DFT results

When an ordered monolayer of the thiol C12H26S (R-SH → RS* + H*, R = dodecyl, H* on a surface anion) on bare rutile SnO2(110) (3.11 molecules/nm², 2 per cell) is calculated with optB88-vdW on rev-vdW-DF2 geometries (remark: not checked against measurements; sensitive to the slab's thickness), the grafting energy per molecule from the vapour onto the ungrafted surface (favourable when negative) is -3.16 eV.

When silicon and cerium co-doped tetragonal-phase ZrO2 (P42/nmc), at 6.25% and 6.25% of cation sites, respectively (relaxed lattice parameters and positions (zero stress), one Zr28Si2Ce2O64 SQS, no configurational averaging) is calculated with r2SCAN+rVV10 (remark: the tetragonal cell is distorted, and is tetragonal only on average; the cell is held, and may deform if free), the effective polar-mode frequency is 215 cm^-1.